Computed values

HSE06 ΔSCF on r²SCAN+rVV10 geometries gives a C atom (in C3H7O2Si; bonded to H and 2 O) of the adsorbed product of the step O-SiMe2(NMe2)* + HCOOH → O-SiMe2(O2CH)* + HNMe2 (earlier: SiMe2(NMe2)2 binds at O-H and loses NMe2 as HNMe2) on silanol-terminated SiO₂ (α-cristobalite, (101) face) with 4.9 single ≡Si–OH sites per nm² (adsorption density 0.61 nm⁻²) (remark: its lab check passed, but had no case like this; the product may have lower forms; less sure, as electrons probably drifted into a level that the hole pulls down) a C 1s core ionization energy (relative to the vacuum level of the surface with no adsorbate, calibrated using one experimental peak) of 295.82 eV.

HSE06-D3//r²SCAN+rVV10 predicts that SiH2(NHtBu)2 adsorbed on fluorinated monoclinic HfO2(-111), with 18.3 F per nm² (coverage 0.76 per nm², intact) (remark: not checked against measurements; the surface is metastable, as it has a lower form; a bond of the surface opens) has a ΔE_ads (negative means binding) of -1.33 eV.

r²SCAN+rVV10 gives tetragonal P42/nmc ZrO₂ (on a (101) polar-phase template at -3% epitaxial strain, each phase in its own minimum-energy orientation) (remark: not checked against measurements) a smallest of the three pseudocubic lattice parameters of 4.909 angstrom, an intermediate-length cell edge in the pseudocubic setting of 5.118 angstrom and a largest of the three pseudocubic cell lengths of 5.226 angstrom.

HSE06 on r²SCAN geometries predicts that In₂O₃:Ge (Ia-3, [Ge] = 9.5×10²⁰ cm⁻³, 3.12% of In sites) (periodic neutral impurity centers of point group -3, first coordination shell of 6 O, pristine r2SCAN lattice vectors, non-SOC calculation) (remark: not checked against measurements; another form is close in energy, and other methods may prefer it) has an E_F relative to the CB edge (undoped host, equal number of excess electrons, jellium countercharge) of 1.230 eV.